At the r²SCAN level, LaNiB (Cmce, no. 64) shows a magnetic moment per atom of 0.00 Bohr magnetons per atom.